Computed values

ScBr2Cl (No. 6)
functional: DFT-PBEsol
bulk modulus: 9 GPa

SnSi3O8 (No. 3)
functional: rigid-ion Morse (force field)
remark: doubtful: it relaxed to a cell whose proportions differ from the given one's by over 8%
bulk modulus: 157 GPa

Fe3Pt2Pd3Ni4 (No. 10)
functional: PET-OMat-S (machine-learned potential)
bulk modulus: 151 GPa

PtCuAl4 (No. 166)
functional: PET-OMAD-S (machine-learned potential)
bulk modulus: 107 GPa

ScIn2AlN4 (No. 8)
functional: PET-OMAD-S+D3(BJ) (machine-learned potential)
bulk modulus: 154 GPa

Ta3NbV2AsP5 (Cm)
functional: MACE-MPA-0 (machine-learned potential)
bulk modulus: 197 GPa

yttrium niobate (YNbO4) (No. 4)
functional: SevenNet-l3i5 (machine-learned potential)
bulk modulus: 139 GPa

Hg2TeO4 (No. 13)
functional: MACE-MPA-0+D3(BJ) (machine-learned potential)
bulk modulus: 27 GPa